Computed values

- CsCrSn₂Br₈ in P-1, triclinic: r2SCAN+U+rVV10 CBM effective mass 2.90 m0
- BaMn₂(P₂O₇)₂ in P-1, triclinic: r2SCAN+U CBM effective mass 2.10 m0
- SrPdO₃ in Pnma, orthorhombic: r2SCAN meta-GGA CBM effective mass 1.90 m0
- Cs₂FeCl₄ in I4/mmm, tetragonal: r2SCAN+U+rVV10 CBM effective mass 2.80 m0
- Ra₂AgScO₄ in P4/mmm, tetragonal: r2SCAN meta-GGA CBM effective mass 1.70 m0
- Bi₃OsO₇ in P2₁, monoclinic: r2SCAN meta-GGA CBM effective mass 1.10 m0
- NaMg₂TcN₄ in Pmn2₁, orthorhombic: r2SCAN meta-GGA CBM effective mass 1.90 m0
- Ca₃CrN₃ in Cmcm, orthorhombic: r2SCAN meta-GGA CBM effective mass 0.96 m0
- SmZrF7 in P21: r2SCAN meta-GGA CBM effective mass 3.50 m0
- Li5AtCl4 in P3m1: r2SCAN meta-GGA CBM effective mass 0.80 m0
- Ca₆CrN₅ in P6₃/mcm, hexagonal: r2SCAN meta-GGA CBM effective mass 4.60 m0
- K₃La₃ZrO₈ in R-3m, rhombohedral: r2SCAN meta-GGA CBM effective mass 0.91 m0
- FrMn(HSO₄)(SO₄)·2H₂O in P1, triclinic: r2SCAN+U CBM effective mass 0.49 m0
- Ca₃ScRhO₆ in R-3c, rhombohedral: r2SCAN meta-GGA CBM effective mass 5.70 m0
- LiTaOsSn in F-43m, cubic: r2SCAN meta-GGA CBM effective mass 0.45 m0
- BaCaZnTe₃ in Cmcm, orthorhombic: r2SCAN+rVV10 CBM effective mass 0.38 m0
- Ba₄Mn₃ThO₁₂ in R-3m, rhombohedral: r2SCAN+U CBM effective mass 27.00 m0
- TlMn₂In₂Cl₇ in C2/m, monoclinic: r2SCAN+U+rVV10 CBM effective mass 0.63 m0
- Sr2Te3O8 in C2/c: r2SCAN meta-GGA CBM effective mass 1.60 m0
- Tl₃DyTm₂Se₆ in C2/m, monoclinic: r2SCAN+rVV10 CBM effective mass 0.84 m0
- AgZnAsO₄ in I-4, tetragonal: r2SCAN meta-GGA CBM effective mass 0.36 m0
- BaSr₅S₆ in C2/m, monoclinic: r2SCAN+rVV10 CBM effective mass 0.43 m0
- Mg₃₀NiAlO₃₂ in P4/mmm, tetragonal: r2SCAN+U CBM effective mass 0.38 m0
- C₁₀H₁₀O₄ in P-1, triclinic: r2SCAN+rVV10 CBM effective mass 3.90 m0
- C₄H₉NO₃ in P2₁2₁2₁, orthorhombic: r2SCAN+rVV10 CBM effective mass 12.00 m0
- C₁₄H₁₈F₆N₂O₂ in P-1, triclinic: r2SCAN+rVV10 CBM effective mass 9.20 m0
- RbYbCl₃ in P6₃/mmc, hexagonal: r2SCAN+rVV10 CBM effective mass 0.51 m0
- CuSnTeO₆ in C2/c, monoclinic: r2SCAN meta-GGA CBM effective mass 24.00 m0
- KInF₃ in C2/m, monoclinic: r2SCAN meta-GGA CBM effective mass 0.85 m0
- FrTlCl₃ in R-3, rhombohedral: r2SCAN+rVV10 CBM effective mass 0.33 m0
- FrGdMnSe₃ in Cmcm, orthorhombic: r2SCAN+rVV10 CBM effective mass 3.40 m0
- RbBiCu₂Cl₆ in R-3, rhombohedral: r2SCAN+rVV10 CBM effective mass 0.85 m0